With BLYP, we obtain for Au2AgZn (space group P4/mmm) a formation energy of -0.2 eV per atom.